r2SCAN predicts that InS (Pnnm) (-1.5% biaxial strain in the (010) plane) has an energy relative to the unstrained cell of 2.095 meV/atom and a mean in-plane stress, positive in tension of -0.926 GPa.

In experiments on Co2B (I4/mcm), the saturation moment per atom is 0.507 μB (Al2Cu type, bulk magnetic measurements). PBEsol+SOC predicts that Co2B (I4/mcm) has a net moment of 0.64 μB per atom.

RPA@r2SCAN gives HfSH2 (R3m) (remark: doubtful: it includes the strain energy of another functional's geometry) an energy of formation of -0.98 eV per atom.

LDA predicts that ordered MgGe0.5Si0.5As2 (I-4) has a theoretical band gap of 0.99 eV.